Computed values

Within MACE-MPA-0+D3(BJ) (machine-learned potential), Sn4S5Se3 [P3m1] is found to have a single-crystal elastic constant C44 of 10.76 GPa and a Hill-averaged Poisson ratio of 0.240.